Computed values

| Crystal | Space group | Method | Remark | Calculated band gap [eV] |
|---|---|---|---|---|
| rhombohedral NaTmTe2 | No. 166 | hybrid DFT (HSE06) | 4f levels left out | 1.85 |
| YCu16In7Al8Se16S16 | P1 | r2SCANh | - | 1.73 |